Simulation summary

Formula & Case & Functional & Remark & Transition-state energy (relative to the separated reactants) [eV] & Activation barrier (from the adsorbed state) [eV] \\
\hline
OH-terminated amorphous Al$_{2}$O$_{3}$ (7.2 OH nm⁻²) & reaction O-H* + Hf(NMe2)4 → O-Hf(NMe2)3* + HNMe2 (Hf(NMe2)4 = tetrakis(dimethylamido)hafnium) at a full inhibitor layer of acetic acid (bound by AcOH + OH* → C2H3O2* + H2O; 5.4 per nm²), lateral cell area: 1.11 nm² & optB88-vdW//r2SCAN+rVV10 & not checked against measurements; one patch of a glass that a learned potential made; the reference layer relaxed to a lower form; the slab has a lower form & 0.88 & 2.12 \\
amorphous SiO2 with 4.1 OH per nm² & reaction [C4H7O2]* + Ru(EtCp)2 → EtCp* + [C4H7O2]Ru(EtCp) (Ru(EtCp)2 = bis(ethylcyclopentadienyl)ruthenium) at a full inhibitor layer of butanoic acid (bound by nPrCOOH + OH* → C4H7O2* + H2O; 3.4 per nm²), less one molecule per cell,, 1.45 nm² cell & ωB97M-V//r2SCAN+rVV10 & not checked against measurements; from a constrained structure, not a true saddle; one patch of a glass that a learned potential made; the slab has a lower form & 3.12 & 4.03 \\